Calculated properties

Within MGGAC, massicot (OPb) ([001] axis strained uniaxially by +1.6%) is found to have a calculated band gap of 2.62 eV. In experiments on unstrained OPb (orthorhombic, Pbcm), the band gap is 2.7 eV (indirect).

Within HSE06, AlCo5Cu (space group I4mm) is found to have a calculated band gap of 0.00 eV.

Within r2SCAN, AgAu2FrK2P2 (space group C2/m) is found to have a calculated band gap of 1.10 eV.

HgMg2Se2Te (space group Cmc21) was studied in PBE0, where its calculated band gap equals 2.84 eV.

Within PBEsol, F3In (space group R-3c) is found to have a calculated band gap of 4.21 eV. When it is measured, the band gap is 8.2 eV.

Within LDA, SSb3ScSe4Te (space group Pm) is found to have a calculated band gap of 0.23 eV.

CoNiPtSi6 (space group Imm2) was studied in PBEsol, where its calculated band gap equals 0.00 eV.

Within HSE06+D3(BJ), WHfS2Te2 (space group P-3m1) (on the lattice of WMoS2Te2) is found to have a calculated band gap of 0.00 eV.

AgBaNaSe2 (space group Cmme) was studied in PBEsol, where its calculated band gap equals 1.04 eV.

Within HSE12, Se2W5 (space group I4/mmm) is found to have a calculated band gap of 0.00 eV.

GeS2 (space group I-42d) (under uniaxial strain of +3% in the [001] direction, other dimensions fixed) was studied in PBEsol, where its calculated band gap equals 2.40 eV. In experiments on unstrained GeS2 (amorphous), the optical gap is 3.07 eV.

C6H12N2PdS4 (space group P-1) (-3% biaxial (100) strain at constant perpendicular cell length) was studied in DSH, where its calculated band gap equals 4.75 eV.